Simulation summary

With DFT-r2SCAN, we obtain for a chlorine atom occupying an oxygen lattice site adjacent to a strontium atom occupying a zirconium lattice site in monoclinic zirconia (P2₁/c, #14) (charge -1, on the O site with 3 Zr at 2.05 to 2.16 Å, atom: Zr with 6 O at 2.04 to 2.22 Å and 1 Cl at 2.48 Å, 2.5 Å from the defect) a ground-state Bader charge of Zr of 2.58 e and a Zr Bader charge variation ΔQ with respect to the perfect lattice of -0.08 e.
Calculations on a magnesium atom occupying an aluminum lattice site adjacent to a zirconium atom occupying an aluminum lattice site in α-alumina (R3̄c, #167) (charge 0, atom: Zr with 6 O at 1.95 to 2.18 Å, part of the defect) with DFT-r2SCAN yield a ground-state Bader charge of Zr of 2.62 e.